Calculated properties

| crystal | system | method | quadrupole coupling constant CQ(²⁷Al) [MHz] | site spin magnetisation (Voronoi-cell integration) [electrons] |
|---|---|---|---|---|
| AlN | B–Si complex (BAl–SiAl), charge 0, spin 1/2, about C1 symmetry, nucleus: Al with 4 N at 1.88 to 1.94 Å and 1 B at 2.46 Å, 2.46 Å from the atom with the most spin | PBEsol on HSE06 geometries | -2.00 | 0.068 |